Simulation summary

Nb in Cccm, #66 was studied in r²SCAN, where its formation energy from the elements equals 0.15 eV atom⁻¹.
Ba2GaAl2 in C2/m, #12 was studied in r²SCAN, where its Vzz(Ga) equals 4.92 ×10²¹ V/m², its quadrupole asymmetry parameter for gallium equals 0.61, its Ga quadrupolar coupling magnitude equals 20.4 MHz and its highest NQR transition frequency for Ga equals 10.8 MHz.
Within r²SCAN, Co5Al4Si in P4/mmm, #123 is found to have an Im ε_inter at ħω = 3 eV of 10 and an Im ε_inter at ħω = 5 eV of 9.3.
CoSbTe in P2/m was studied in r²SCAN, where its DOS at EF with SOC equals 0.23 per eV per atom.
Within r²SCAN, Ti2Ge in I4/mmm, #139 is found to have a calculated energy gap of 0.00 eV.
Within r²SCAN, SrMnSbF in P4/nmm, #129 is found to have a mean Sr Bader volume of 18.3 Å^3, a mean Mn Bader volume of 15.8 Å^3, a mean Sb Bader volume of 39.5 Å^3 and a mean F Bader volume of 14.8 Å^3.
Within HSE, PbCuAsO4 in P-1, #2 is found to have a calculated energy gap of 3.29 eV.
Within r2SCAN shifted to the HSE06 gap with spin–orbit coupling, ordered Ba0.25Sr0.75Te in Pm-3m, #221 is found to have a n∞ of 2.33, a high-frequency dielectric constant of 5.44, an index of refraction n for 589 nm light of 2.53, a photon energy at which the direct absorption coefficient reaches 1 μm⁻¹ of 2.68 eV, a calculated absorption onset relative to the band gap of 0.55 eV and a photon energy at which the direct absorption coefficient reaches 10 μm⁻¹ of 3.19 eV.
Sc2MgCo5B2 in P4/mbm, #127 was studied in r²SCAN, where its Drude plasma frequency equals 2.20 eV, its Fermi velocity vF (rms) equals 2.32 ×10⁵ m/s, its interconnect figure of merit ρλ equals 25.1 ×10⁻¹⁶ Ω m², its minimum plasma frequency equals 1.73 eV, its maximum plasma frequency equals 2.92 eV and its ρ × λ (best axis) equals 14.1 ×10⁻¹⁶ Ω m².
Within r2SCAN+U, CaFe4(PO4)4 in P1, #1 is found to have a K0 of 15 GPa.
Within r²SCAN, ZrPd2Au6 in C2/m is found to have an elastic constant C44 of 58.0 GPa, an elastic constant C55 of 44.1 GPa, an elastic constant C66 of 45.9 GPa, an elastic constant C15 of 0.4 GPa, an elastic constant C25 of 1.8 GPa and an elastic constant C35 of 3.9 GPa.
Y13Ag2 in P-1 was studied in r²SCAN, where its Drude plasma frequency equals 1.39 eV, its Fermi velocity vF (rms) equals 1.46 ×10⁵ m/s, its interconnect figure of merit ρλ equals 40.7 ×10⁻¹⁶ Ω m², its minimum plasma frequency equals 1.24 eV, its maximum plasma frequency equals 1.56 eV and its ρ × λ (best axis) equals 33.8 ×10⁻¹⁶ Ω m².
Within r²SCAN, Hf3RuAl3Si2 in P-62m, #189 is found to have a Vzz(Si) of -1.89 ×10²¹ V/m² and a quadrupole asymmetry parameter for silicon of 0.00.
HfNF in R-3m, #166 was studied in r²SCAN, where its volume per atom equals 11.5 Å³/atom.
MgV2O4 in P-1 was studied in r2SCAN+U, where its calculated Eg (direct) equals 1.31 eV.
SrCd3Br8 in R-3m, #166 was studied in r2SCAN+rVV10, where its formation energy relative to the convex hull equals 38 meV atom⁻¹, its crystal binding energy relative to isolated atoms equals 2.84 eV atom⁻¹ and its ρ equals 4.80 g/cc.